With r2SCAN+rVV10, we obtain for triclinic C12H15N5O8 in #2 a calculated minimum direct band gap of 3.12 eV.

With r2SCAN+rVV10, we obtain for monoclinic C3H8N2O in #14 an enthalpy of formation of -0.4 eV per atom.

With r2SCAN, we obtain for Mn2FeB2 in Cmmm a nearest-neighbour B–B distance of 1.77 angstrom, a shortest Fe–B distance of 2.17 angstrom and a shortest Mn–B distance of 2.17 angstrom.

With r2SCAN+rVV10, we obtain for triclinic C8H9BF5NS in #2 a n(N 2p) per atom summed over filled states of 3.5, a normalized first moment of the occupied N 2p projected density of states about the VBM of -6.42 eV, a n(S 3p) per atom summed over filled states of 4.2, a normalized first moment of the occupied S 3p projected density of states about the VBM of -1.77 eV, a n(F 2p) per atom summed over filled states of 5.2 and a normalized first moment of the occupied F 2p projected density of states about the VBM of -6.47 eV.

Calculations on tetragonal BaCdAsF in #129 with r2SCAN yield a 11 component of the elastic stiffness tensor in Voigt notation of 106 GPa, a 12 component of the elastic stiffness tensor in Voigt notation of 21.7 GPa, a 13 component of the elastic stiffness tensor in Voigt notation of 34.0 GPa, a 33 component of the elastic stiffness tensor in Voigt notation of 61.8 GPa, a 44 component of the elastic stiffness tensor in Voigt notation of 29.8 GPa and a 66 component of the elastic stiffness tensor in Voigt notation of 22.2 GPa.

With r2SCAN+rVV10, we obtain for monoclinic C13H14O5 in #4 an enthalpy of formation of -0.3 eV per atom.

Calculations on monoclinic Ba2SiSe2S2 in #11 with r2SCAN+rVV10 yield an electron density-of-states effective mass of 1.0 m₀, an effective density of states in the conduction band at 300 K of 2.5e+19 cm⁻³, an energy difference between the first and second conduction bands of 0.22 eV, a hole effective mass of 0.63 m₀, a m_h* (DOS) of 3.0 m₀ and an effective density of states at the valence band edge at 300 K of 1.3e+20 cm⁻³.

With r2SCAN, we obtain for CrZn8 in I4/mmm (remark: metallic, and in good metals electrons carry most of the heat) an electronic contribution to the thermal conductivity (WF law, PBEsol, 300 K) of 61 W/(m K), a B/G ratio of 2.48, a longitudinal wave velocity of 4.44 km s⁻¹, a v_t of 2.27 km s⁻¹, a Debye sound velocity v_D of 2.54 km s⁻¹, a Debye temperature θ_D of 313 K and a glass limit of κ_lat of 0.85 W/(m K).

With r2SCAN, we obtain for LaOs2Si2 in I4/mmm a shear modulus of 87.7 GPa, a Young's modulus of 218 GPa, a negative ratio of transverse to axial strain of 0.24, a mass density of 10.6 g/cm³, a bulk modulus −V(∂P/∂V) of 135 GPa and a universal anisotropy of 0.26.

With r2SCAN, we obtain for monoclinic ordered W0.5Mo0.5Rh2 in #12 a product of resistivity and electron mean free path along the least favourable axis of 12.2 ×10⁻¹⁶ Ω m².

With r2SCAN+U, we obtain for orthorhombic ZnFeF4 in #65 an average Zn Bader charge of 1.53 e, an average Fe Bader charge of 1.61 e and an average F Bader charge of -0.79 e.

With r2SCAN+rVV10, we obtain for C26H28Cl2N4O2RuS2 in C2 an electron effective mass m_e* at 3° to [10−1] of 3.4 m₀, a m_e* along b of 8.7 m₀ and a m_e* (23° from c*) of 9.5 m₀.

With r2SCAN, we obtain for cubic Zn4B6O12Te in #217 an electron density-of-states effective mass of 0.44 m₀, an effective density of states in the conduction band at 300 K of 7.3e+18 cm⁻³, an energy difference between the first and second conduction bands of 1.21 eV, a hole effective mass of 4.5 m₀, a m_h* (DOS) of 12 m₀ and an effective density of states at the valence band edge at 300 K of 1.1e+21 cm⁻³.

With HSE06, we obtain for cubic BiCu3Cr4O12 in #204 a calculated minimum direct band gap of 1.59 eV and a calculated SOC-corrected band gap of 1.56 eV.

Calculations on Ba2La3Ti3NbO15 in P3c1 with r2SCAN yield a n(Ba 5p) per atom summed over filled states of 5.9, a normalized first moment of the occupied Ba 5p projected density of states about the VBM of -10.26 eV, a n(La 5d) per atom summed over filled states of 1.1, a normalized first moment of the occupied La 5d projected density of states about the VBM of -2.52 eV, a n(La 4f) per atom summed over filled states of 0.2 and a normalized first moment of the occupied La 4f projected density of states about the VBM of -1.52 eV.

With r2SCAN+rVV10, we obtain for monoclinic ordered Sn3AsTe0.5Se1.5 in #12 a mean atoms-in-molecules (AIM) basin volume for Sn of 23.2 Å3, a mean atoms-in-molecules (AIM) basin volume for As of 27.4 Å3, a mean atoms-in-molecules (AIM) basin volume for Te of 34.1 Å3 and a mean atoms-in-molecules (AIM) basin volume for Se of 29.3 Å3.